DFT results

LAK on r2SCAN geometries predicts that an O atom (neighbours Ga at 1.86 Å (which has 4 O), Zn at 1.96 Å (4 O), In at 2.10 Å (4 O); 3.12 Å from the defect) at an O vacancy (charge +1; the missing O was bonded to 2 In and 1 Ga; nearest metals Ga at 1.9 Å, In at 2.0 Å, In at 2.5 Å, Ga at 3.3 Å and In at 3.7 Å) in amorphous InGaZnO4 of low density (4.75 g/cm³) (remark: a learned potential made the glass; this form is never the stable one in HSE06) has a local s spin magnetization inside the PAW sphere of 0.005 electrons and an α minus β p-electron population in the atom's PAW sphere of 0.056 electrons.